one O2 molecule on free-standing monolayer 1H-MoS2 with a hole of one ring (three Mo and three S columns) by r²SCAN+rVV10 (remark: r2SCAN+rVV10 missed its lab check on the few such cases measured; the empty sheet may be in a higher spin state; one such state, which may not be the lowest) => relative energy of the dissociated chemisorbed state (free-gas reference) -6.93 eV
one Ar atom on free-standing pristine monolayer 1H-WSe2 by RPBE-D3(0) on r²SCAN+rVV10 geometries (remark: r2SCAN+rVV10 missed its lab check on the few such cases measured; bonds of the sheet break open; new bonds form within the sheet; partly strain, at r2SCAN+rVV10's lattice constant) => permeation transition-state energy relative to the gas phase 10.40 eV
isolated NO molecule on unsupported graphene with a V_6 pore (one hexagon removed) terminated by 6 H atoms, one per edge atom by HSE06-D3(BJ) on r²SCAN+rVV10 geometries (remark: r2SCAN+rVV10 missed its lab check on the few such cases measured; partly strain, at r2SCAN+rVV10's lattice constant) => permeation transition-state energy relative to the gas phase 1.59 eV